{"compound": "δ-Pd₂Al₃", "system": "biaxial ε∥ = -1%, (11-20) plane", "method": "WC", "DOS near EF (about ±0.2 eV) [states/eV per atom]": 0.235}
{"compound": "ZrAuCu₄", "space_group": "F-43m, No. 216", "system": "biaxial ε∥ = -0.8%, (111) plane", "method": "r2SCAN+SOC", "DOS near EF (about ±0.2 eV) [states/eV per atom]": 0.533, "strain-induced change in total energy [meV/atom]": 1.703, "average in-plane stress (σxx + σyy)/2 (tensile > 0) [GPa]": -2.512}
{"compound": "delafossite PdCoO₂", "method": "PBEsol+SOC", "DOS near EF (about ±0.2 eV) [states/eV per atom]": 0.214}
{"compound": "PdAgAl₂", "space_group": "P4/mmm, No. 123", "method": "DFT-PBEsol", "DOS near EF (about ±0.2 eV) [states/eV per atom]": 0.215, "⟨vF⟩ [10⁵ m/s]": 11.46, "VRH shear modulus G [GPa]": 41.57, "Hill Young's modulus EH [GPa]": 113.1, "C11 [GPa]": 174.1, "C12 [GPa]": 116.5}
{"compound": "GeSiCSn", "space_group": "P-4m2, No. 115", "method": "BEEF-vdW", "DOS near EF (about ±0.2 eV) [states/eV per atom]": 0.217}
{"compound": "Si₂CGe", "space_group": "P-4m2, No. 115", "system": "ε_[100] = -1.5%, uniaxial", "method": "SCAN+rVV10", "DOS near EF (about ±0.2 eV) [states/eV per atom]": 0.064}
{"compound": "MgZrIrNi", "space_group": "F-43m, No. 216", "method": "AM05", "DOS near EF (about ±0.2 eV) [states/eV per atom]": 0.607, "⟨vF⟩ [10⁵ m/s]": 4.840}
{"compound": "Y₂AgAuTe", "space_group": "P-6m2, No. 187", "method": "DFT-PBEsol", "DOS near EF (about ±0.2 eV) [states/eV per atom]": 1.001, "VRH shear modulus G [GPa]": 10.89, "Hill Young's modulus EH [GPa]": 31.13, "C11 [GPa]": 106.0, "C12 [GPa]": 86.86, "C13 [GPa]": 51.73}
{"compound": "Pd₂InCu₃", "space_group": "P4/mmm, No. 123", "method": "DFT-r2SCAN", "DOS near EF (about ±0.2 eV) [states/eV per atom]": 0.297, "ħω_p (directional average) [eV]": 6.127, "intraband plasma frequency ωp (E ∥ ab) [eV]": 6.457, "bare c-axis plasma frequency ωp,c [eV]": 5.407, "mean ρ0 × λ over crystal directions [10⁻¹⁶ Ω m²]": 11.30, "resistivity–mean free path product in the basal plane [10⁻¹⁶ Ω m²]": 10.26}
{"compound": "molybdenum mononitride", "space_group": "P6₃/mmc, No. 194", "system": "+1.5% [0001] uniaxial strain, lateral dimensions fixed", "method": "MS2", "DOS near EF (about ±0.2 eV) [states/eV per atom]": 0.355, "strain-induced change in total energy [meV/atom]": 5.159, "tension-positive uniaxial stress [GPa]": 11.40}
{"compound": "Al₂Se₂Te", "space_group": "Immm, No. 71", "method": "DFT-PBEsol", "remark": "doubtful", "DOS near EF (about ±0.2 eV) [states/eV per atom]": 0.180}
{"compound": "TaSnS₃Se", "space_group": "P3m1, No. 156", "method": "DFT (LDA)", "DOS near EF (about ±0.2 eV) [states/eV per atom]": 0.499}
{"compound": "NbAuAl2", "space_group": "P4/mmm", "method": "r2SCAN+SOC", "DOS near EF (about ±0.2 eV) [states/eV per atom]": 0.322, "⟨vF⟩ [10⁵ m/s]": 4.847}
{"compound": "CaAgCuSi2", "space_group": "I-4m2", "system": "at 3 GPa", "method": "DFT-r2SCAN", "DOS near EF (about ±0.2 eV) [states/eV per atom]": 0.262}
{"compound": "ScPdCu", "space_group": "Cmcm, No. 63", "method": "LDA (VWN)", "DOS near EF (about ±0.2 eV) [states/eV per atom]": 0.715}
{"compound": "TaWMo₂As₄", "space_group": "Pmm2, No. 25", "method": "MS-PBEl", "DOS near EF (about ±0.2 eV) [states/eV per atom]": 0.500}
{"compound": "YNbGa", "space_group": "P4/nmm, No. 129", "method": "DFT-r2SCAN", "DOS near EF (about ±0.2 eV) [states/eV per atom]": 0.522, "ħω_p (directional average) [eV]": 3.620, "intraband plasma frequency ωp (E ∥ ab) [eV]": 4.305, "bare c-axis plasma frequency ωp,c [eV]": 1.496, "mean ρ0 × λ over crystal directions [10⁻¹⁶ Ω m²]": 20.80, "resistivity–mean free path product in the basal plane [10⁻¹⁶ Ω m²]": 15.23}
{"compound": "BaZn₄Si₃", "space_group": "P4/mmm, No. 123", "method": "AM05", "DOS near EF (about ±0.2 eV) [states/eV per atom]": 0.230}
{"compound": "TiHg", "space_group": "P4/nmm, No. 129", "method": "HISS", "remark": "doubtful", "DOS near EF (about ±0.2 eV) [states/eV per atom]": 0.493, "⟨vF⟩ [10⁵ m/s]": 4.553}
{"compound": "Ga₂PSb", "space_group": "P3m1, No. 156", "system": "+1% [1-100] uniaxial strain, lateral dimensions fixed", "method": "optB88-vdW", "DOS near EF (about ±0.2 eV) [states/eV per atom]": 0.043}
{"compound": "V₄CN₃", "space_group": "P2/m, No. 10", "system": "fixed Nb₄CN₃ cell", "method": "HSE12", "DOS near EF (about ±0.2 eV) [states/eV per atom]": 0.281}
{"compound": "PdCu4", "space_group": "I4/m", "method": "r2SCAN+SOC", "DOS near EF (about ±0.2 eV) [states/eV per atom]": 0.308}
{"compound": "PtAl4Si", "space_group": "P4/mmm", "method": "r2SCAN+rVV10", "DOS near EF (about ±0.2 eV) [states/eV per atom]": 0.240}
{"compound": "ZrNiCu₄", "space_group": "F-43m, No. 216", "method": "DFT-HSE06", "DOS near EF (about ±0.2 eV) [states/eV per atom]": 0.292, "VRH shear modulus G [GPa]": 44.29, "Hill Young's modulus EH [GPa]": 120.7, "C11 [GPa]": 220.9, "C12 [GPa]": 109.7, "C44 [GPa]": 38.04}
{"compound": "HfTi2N2", "space_group": "Immm", "system": "at 10 GPa", "method": "DFT-r2SCAN", "DOS near EF (about ±0.2 eV) [states/eV per atom]": 0.386}
{"compound": "BaMgPd2Cd2", "space_group": "P-3m1", "method": "AM05", "DOS near EF (about ±0.2 eV) [states/eV per atom]": 0.437}
{"compound": "RhCuAl₂", "space_group": "P6₃mc, No. 186", "method": "DFT-r2SCAN", "DOS near EF (about ±0.2 eV) [states/eV per atom]": 0.362}
{"compound": "δ-Sb₂Te", "system": "ε_[1-100] = -1.6%, uniaxial", "method": "r2SCAN+D3(BJ)", "DOS near EF (about ±0.2 eV) [states/eV per atom]": 0.075, "strain-induced change in total energy [meV/atom]": 1.262, "tension-positive uniaxial stress [GPa]": -0.770}
{"compound": "ZrWGe", "space_group": "P-62m, No. 189", "system": "fixed TiWGe cell", "method": "DFT-HSE06", "DOS near EF (about ±0.2 eV) [states/eV per atom]": 0.664}
{"compound": "MgYSn₂", "space_group": "P4/mmm, No. 123", "method": "DFT-HSE06", "remark": "doubtful: the k-mesh, or the interpolation on it, may be too coarse", "DOS near EF (about ±0.2 eV) [states/eV per atom]": 0.459, "⟨vF⟩ [10⁵ m/s]": 6.907}
{"compound": "WHfTiO₆", "space_group": "P312, No. 149", "method": "PBEsol+SOC", "DOS near EF (about ±0.2 eV) [states/eV per atom]": 0.441, "largest local magnetic moment (spin contribution) [μB]": 0.818, "maximum absolute local orbital moment [μB]": 0.261}
{"compound": "FeB-type titanium monosilicide", "system": "biaxial ε∥ = +0.5%, (001) plane", "method": "LAK", "DOS near EF (about ±0.2 eV) [states/eV per atom]": 0.269}